hybrid DFT (HSE06) gives LiDyO₂ [Pnma] (remark: 4f levels left out) a calculated smallest direct gap of 6.31 eV.

DFT (r2SCAN) predicts that MnNi₂Pd₈ [C2/m] has a N(E_F) of 0.76 per eV per atom.

r²SCAN+rVV10 predicts that Rb₂HgSe [Fm-3m] has a conduction-band effective mass of 0.38 m_0.

DFT (r2SCAN) predicts that ZrRhP [Pnma] has an elastic modulus c44 of 118 GPa, an elastic modulus c55 of 117 GPa and an elastic modulus c66 of 127 GPa.

DFT (r2SCAN) predicts that Rh2Au3Zn4 [P-3m1] has a mean Bader effective charge Q_B of Rh of -0.37 e, a mean Bader effective charge Q_B of Au of -0.52 e and a mean Bader effective charge Q_B of Zn of 0.57 e.

r²SCAN+U predicts that NaCeSn₂Cl₈ [P-1] has a Ce-projected spin moment magnitude from a calculation with spin-orbit coupling of 0.98 μ_B and a net spin magnetic moment including spin–orbit interaction of 0.99 μB per formula unit.

r²SCAN+U gives Mn3Nb(PO4)6 [R3] a mean Bader effective charge Q_B of Mn of 2.17 e, a mean Bader effective charge Q_B of Nb of 3.03 e, a mean Bader effective charge Q_B of P of 3.90 e and a mean Bader effective charge Q_B of O of -1.37 e.

DFT (r2SCAN) gives Hf2IrAl3 [P63/mmc] a reflection dip wavelength λ_dip of 440 nm and a dip reflectance of 43 %.

DFT (r2SCAN) predicts that Ti₄AlC₃ [P6₃/mmc] has a CIELAB lightness L* of 76, an a* value of 4, a b* (CIELAB color) of 2 and a CIELAB chroma C* of 4.

r²SCAN+rVV10 predicts that LiAg₂AsSe₄ [I-4] has a Se 4p-band center vs. VBM (occupied states) of -2.63 eV.

hybrid DFT (HSE06) predicts that C₃₀H₂₈N₂O₁₄Zn₃ [P-1] has a calculated smallest direct gap of 3.52 eV and a calculated electronic band gap E_g with SOC included of 3.52 eV.

r²SCAN shifted to the HSE06 gap with spin–orbit coupling predicts that CsKPtBi₂ [Pmma] has a calculated optical absorption onset relative to E_g of 0.04 eV, an absorption threshold for vertical transitions at α = 10 μm⁻¹ of 0.88 eV, a direct optical absorption coefficient α at λ = 589 nm of 28 per μm and a photovoltaic efficiency limit of a 0.5 μm film from direct optical transitions of 17.0 %.

hybrid DFT (HSE06) predicts that Ag₄Br₃Cl₂ [C2/c] has a calculated VBM–CBM gap of 0.0 eV.

DFT (r2SCAN) predicts that Ca₅Ga₂Sn₅ [C2/m] has an imaginary part of the interband dielectric function at 3 eV of 13 and an imaginary part of the interband dielectric function at 5 eV of 5.5.

hybrid DFT (HSE06) gives FrAu₂As [Cmcm] a calculated smallest direct gap of 1.58 eV, a calculated electronic band gap E_g with SOC included of 1.46 eV and a calculated lowest direct bandgap including spin-orbit interaction of 1.60 eV.

r²SCAN+rVV10 shifted to the HSE06 gap gives C₂H₈MnN₁₀ [P2₁] an absorption threshold for vertical transitions at α = 1 μm⁻¹ of 4.30 eV, a calculated optical absorption onset relative to E_g of 0.08 eV, an absorption threshold for vertical transitions at α = 10 μm⁻¹ of 4.39 eV, a direct optical absorption coefficient α at λ = 589 nm of 0.00 per μm and a photovoltaic efficiency limit of a 0.5 μm film from direct optical transitions of 0.0 %.